Computed values

Within vdW-DF-cx, RuCoNiSi6 (P3m1) (+5.4% shear strain between [1-100] and [11-20]) is found to have an electronic density of states near the Fermi level (within about 0.2 eV) of 0.372 states/eV per atom.
orthorhombic HfCoCuAl (Pmm2, No. 25) (same cell size and shape as TiCoCuAl) was studied in r²SCAN, where its electronic density of states near the Fermi level (within about 0.2 eV) equals 0.561 states/eV per atom and its mean carrier speed at the Fermi energy equals 4.338 10⁵ m/s.
Within DFT-LDA, trigonal NaInB2C2 (P-3m1, No. 164) (at 3 GPa) is found to have an electronic density of states near the Fermi level (within about 0.2 eV) of 0.227 states/eV per atom.
cubic ScN (biaxial ε∥ = +4.5%, (001) plane) was studied in GGA-PBEsol, where its electronic density of states near the Fermi level (within about 0.2 eV) equals 0.026 states/eV per atom, its strain energy per atom equals 56.23 meV atom⁻¹ and its average in-plane stress (tensile positive) equals 16.24 GPa.